First-principles data

According to r2SCAN+SOC, trigonal VW3CN3 (space group No. 156) has a density of states within about 0.4 eV of the Fermi level of 0.393 states/eV per atom.